Calculated properties

Si(100)-(2×1):H with H–Si–Si–H dimers, surface Si atom (bonded to 3 Si, and to Mn of the adsorbate; 0.1 Å above the adsorbate-free surface's top heavy atom) beside the adsorbed product of the step Si-H* + Mn(EtCp)2 → Si-Mn(EtCp)* + EtCpH, θ = 0.85 nm⁻² by r²SCAN+rVV10 (remark: the product may have lower forms) => min. Si-Si bond distance 2.36 Å, largest bonded Si–Si distance 2.42 Å, Si(surface)-Mn(adsorbate) bond distance 2.45 Å